Calculated properties

Crystal & Symmetry & Functional & Result \\
\hline
Al3Hf3Ti2 & No. 166 & r²SCAN & mass density 8.09 g/cm³; ΔE vs. competing phases 105 meV/atom; cohesive energy (E_coh) 5.20 eV atom⁻¹; N(EF) 0.71 per eV per atom \\
perovskite LaO3Ti & No. 62 & r2SCAN+rVV10 & mass density 6.33 g/cm³; ΔE vs. competing phases -26 meV/atom; cohesive energy (E_coh) 7.13 eV atom⁻¹; N(EF) 0.13 per eV per atom \\
MgNi4O8 & No. 160 & r2SCAN+U & mass density 4.85 g/cm³; ΔE vs. competing phases 112 meV/atom \\
LiCd7 & Fm-3m & r²SCAN & mass density 7.86 g/cm³; ΔE vs. competing phases 37 meV/atom; cohesive energy (E_coh) 1.19 eV atom⁻¹; N(EF) 0.31 per eV per atom \\